Calculated properties

Q: What does SevenNet-l3i5 (machine-learned potential) give for Ga2CO in P3m1 (remark: without LO-TO splitting)?
A: The highest zone-center phonon frequency is 642 cm-1.

Q: What does CHGNet 0.3.0 (machine-learned potential) give for Cu3Au-type Pt$_3$Sc (constrained to the TiPt$_3$ lattice) (remark: without LO-TO splitting)?
A: The highest zone-center phonon frequency is 209 cm-1.